Computed values

hafnium oxide (HfO2) in Pbcn
functional: r2SCAN + spin-orbit coupling
valence-band spin splitting: 0.00 meV
valence-band spin-splitting constant: 0.00 eV Å
spin-splitting energy ΔE (CB): 0.00 meV
linear spin-splitting coefficient of the conduction band: 0.00 eV Å

barium magnesium chromium nitride (BaMg2CrN4) in Pmn21
functional: r2SCAN + spin-orbit coupling
valence-band spin splitting: 0.00 meV
spin-splitting energy ΔE (CB): 0.00 meV

rubidium silver zinc chloride (RbAgZnCl4) in P21/m
functional: r2SCAN + spin-orbit coupling
valence-band spin splitting: 0.00 meV
valence-band spin-splitting constant: 0.00 eV Å
spin-splitting energy ΔE (CB): 0.00 meV
linear spin-splitting coefficient of the conduction band: 0.00 eV Å

BS2F3 in C2/c
functional: r2SCAN + spin-orbit coupling
valence-band spin splitting: 0.00 meV
valence-band spin-splitting constant: 0.00 eV Å
spin-splitting energy ΔE (CB): 0.00 meV
linear spin-splitting coefficient of the conduction band: 0.00 eV Å

C13H14CdCl2N2 in P2/c
functional: r2SCAN + spin-orbit coupling
valence-band spin splitting: 0.00 meV
valence-band spin-splitting constant: 0.00 eV Å
spin-splitting energy ΔE (CB): 0.00 meV
linear spin-splitting coefficient of the conduction band: 0.00 eV Å

C20H8S2 in P21/c
functional: r2SCAN + spin-orbit coupling
valence-band spin splitting: 0.00 meV
valence-band spin-splitting constant: 0.00 eV Å
spin-splitting energy ΔE (CB): 0.00 meV
linear spin-splitting coefficient of the conduction band: 0.00 eV Å

barium magnesium chloride (Ba2MgCl6) in P21/c
functional: r2SCAN + spin-orbit coupling
valence-band spin splitting: 0.00 meV
valence-band spin-splitting constant: 0.00 eV Å
spin-splitting energy ΔE (CB): 0.00 meV
linear spin-splitting coefficient of the conduction band: 0.00 eV Å

C15H8FNO2 in P-1
functional: r2SCAN + spin-orbit coupling
valence-band spin splitting: 0.00 meV
valence-band spin-splitting constant: 0.00 eV Å
spin-splitting energy ΔE (CB): 0.00 meV
linear spin-splitting coefficient of the conduction band: 0.00 eV Å

copper zinc oxide (Cu2ZnO4) in I41/amd
functional: r2SCAN + spin-orbit coupling
valence-band spin splitting: 0.00 meV
valence-band spin-splitting constant: 0.00 eV Å
spin-splitting energy ΔE (CB): 0.00 meV
linear spin-splitting coefficient of the conduction band: 0.00 eV Å

K2WO2(P2O7) in C2/c
functional: r2SCAN + spin-orbit coupling
valence-band spin splitting: 0.00 meV
valence-band spin-splitting constant: 0.00 eV Å
spin-splitting energy ΔE (CB): 0.00 meV
linear spin-splitting coefficient of the conduction band: 0.00 eV Å

ordered Sr2Ge0.5Si0.5 in R-3m
functional: r2SCAN + spin-orbit coupling
valence-band spin splitting: 0.00 meV
valence-band spin-splitting constant: 0.00 eV Å
spin-splitting energy ΔE (CB): 0.00 meV
linear spin-splitting coefficient of the conduction band: 0.00 eV Å

Zr-Fe-Pd-Bi compound Zr2FePdBi2 in I-42d
functional: r2SCAN + spin-orbit coupling
valence-band spin splitting: 0.00 meV
valence-band spin-splitting constant: 0.09 eV Å
spin-splitting energy ΔE (CB): 4 meV

sodium lutetium chloride (NaLuCl4) in Pbcn
functional: r2SCAN + spin-orbit coupling
valence-band spin splitting: 0.00 meV
valence-band spin-splitting constant: 0.00 eV Å
spin-splitting energy ΔE (CB): 0.00 meV
linear spin-splitting coefficient of the conduction band: 0.00 eV Å

C8H10Cl2N6Zn in C2/c
functional: r2SCAN + spin-orbit coupling
valence-band spin splitting: 0.00 meV
valence-band spin-splitting constant: 0.00 eV Å
spin-splitting energy ΔE (CB): 0.00 meV
linear spin-splitting coefficient of the conduction band: 0.00 eV Å

CsNa3PbO4 in P-1
functional: r2SCAN + spin-orbit coupling
valence-band spin splitting: 0.00 meV
valence-band spin-splitting constant: 0.00 eV Å
spin-splitting energy ΔE (CB): 0.00 meV
linear spin-splitting coefficient of the conduction band: 0.00 eV Å

Sr3C3H2 in Cmcm
functional: r2SCAN + spin-orbit coupling
valence-band spin splitting: 0.00 meV
valence-band spin-splitting constant: 0.00 eV Å
spin-splitting energy ΔE (CB): 0.00 meV
linear spin-splitting coefficient of the conduction band: 0.00 eV Å

Sr6Cu(CN2)2N3 in P21/c
functional: r2SCAN + spin-orbit coupling
valence-band spin splitting: 0.00 meV
valence-band spin-splitting constant: 0.00 eV Å
spin-splitting energy ΔE (CB): 0.00 meV
linear spin-splitting coefficient of the conduction band: 0.00 eV Å

KS6Br in P-1
functional: r2SCAN + spin-orbit coupling
valence-band spin splitting: 0.00 meV
valence-band spin-splitting constant: 0.00 eV Å
spin-splitting energy ΔE (CB): 0.00 meV
linear spin-splitting coefficient of the conduction band: 0.00 eV Å

tetragonal Na3PO4
functional: r2SCAN + spin-orbit coupling
valence-band spin splitting: 0.00 meV
spin-splitting energy ΔE (CB): 0.00 meV

thallium silver neptunium oxide (Tl2AgNp3O12) in R-3m
functional: r2SCAN + spin-orbit coupling
valence-band spin splitting: 0.00 meV
valence-band spin-splitting constant: 0.00 eV Å
spin-splitting energy ΔE (CB): 0.00 meV
linear spin-splitting coefficient of the conduction band: 0.00 eV Å

cesium thallium cadmium bromide (Cs2TlCd2Br7) in I4/mmm
functional: r2SCAN + spin-orbit coupling
valence-band spin splitting: 0.00 meV
valence-band spin-splitting constant: 0.00 eV Å
spin-splitting energy ΔE (CB): 0.00 meV
linear spin-splitting coefficient of the conduction band: 0.00 eV Å

scandium zirconium oxide (Sc4Zr3O12) in P1
functional: r2SCAN + spin-orbit coupling
valence-band spin splitting: 4 meV
spin-splitting energy ΔE (CB): 1 meV

C32H26N2 in P-1
functional: r2SCAN + spin-orbit coupling
valence-band spin splitting: 0.00 meV
valence-band spin-splitting constant: 0.00 eV Å
spin-splitting energy ΔE (CB): 0.00 meV
linear spin-splitting coefficient of the conduction band: 0.00 eV Å

ordered Cd0.5Zn0.5F2 in I41/a
functional: r2SCAN + spin-orbit coupling
valence-band spin splitting: 0.00 meV
valence-band spin-splitting constant: 0.00 eV Å
spin-splitting energy ΔE (CB): 0.00 meV
linear spin-splitting coefficient of the conduction band: 0.00 eV Å